Calculated properties

HSE predicts that the near-interface arsenic dangling bond (backed by two gallium atoms and one aluminum atom) in a stack of Al2O3 on arsenic-terminated GaAs(001) (1.0 Å into the GaAs from interface 2, the lower As-terminated (001) face of GaAs against Al2O3, total charge +1, reaction: among the atoms of As-H, a step that breaks As-H and forms As-H and As-As) (remark: one path at one site in one model; a more direct path may be much lower; not checked against measurements) has an ETS (ref. neutral passivated site + h⁺ at the GaAs VBM) of 0.92 eV.